compound & symmetry & system & experiment & theory & mean electron effective mass [electron masses] \\
\hline
sodium metaniobate (NaNbO$_3$) & No. 161 & - & - & r2SCAN+rVV10, without spin-orbit coupling, over all directions & 1.25 \\
Ga2S3 & Cmc21 & - & - & r2SCAN+rVV10, without spin-orbit coupling, over all directions & 0.30 \\
silver(I) tricyanomethanide (AgC$_4$N$_3$) & No. 46 & - & - & r2SCAN+rVV10 & 7.08 \\
Ba$_4$O$_{10}$Sn$_3$ & No. 139 & - & - & r2SCAN, without spin-orbit coupling, over all directions & 0.36 \\
Li$_6$MgTe$_4$ & No. 63 & - & - & r2SCAN+rVV10 & 0.37 \\
Gd$_{15}$O$_{24}$Pb & No. 148 & - & - & r2SCAN, over all directions & 5.06 \\
Be$_2$CdMgS$_4$ & No. 4 & carriers: electrons & - & HSE06 with spin-orbit coupling where it matters, over all directions & 0.37 \\
zinc silicon nitride (ZnSiN$_2$) & No. 156 & - & - & r2SCAN, without spin-orbit coupling, over all directions & 0.32 \\
AuCs$_5$I$_4$ & No. 12 & - & - & r2SCAN+rVV10 & 1.00 \\
rock-salt baria & No. 225 & - & BaO (phase not stated): electron mass 0.59 m_e (600 K, Hall mobility) & r2SCAN, without spin-orbit coupling, over all directions & 0.51 \\
rutile-type ZrO2 & P42/mnm & - & - & r2SCAN+rVV10 & 0.97 \\
thortveitite-type indium pyrosilicate & - & - & - & HSE06 with spin-orbit coupling where it matters, over all directions & 0.39 \\
Be$_{10}$S$_{13}$Zn$_3$ & No. 173 & - & - & r2SCAN, without spin-orbit coupling, over all directions & 0.76 \\
Mg$_7$O$_{10}$Zn$_3$ & No. 65 & - & - & HSE06 with spin-orbit coupling where it matters, over all directions & 0.32 \\
gallium chloride (GaCl$_3$) & No. 12 & - & - & r²SCAN & 0.71 \\
orthorhombic beryllium silicon nitride & - & - & - & r2SCAN, without spin-orbit coupling, over all directions & 0.49 \\
Mg2CdO3 & P-3m1 & - & - & r2SCAN+rVV10 & 0.34 \\
As$_2$S$_9$ & No. 20 & - & - & r2SCAN+rVV10, without spin-orbit coupling, over all directions & 0.96 \\
As$_2$GeO$_7$ & No. 2 & - & - & r2SCAN+rVV10 & 0.45 \\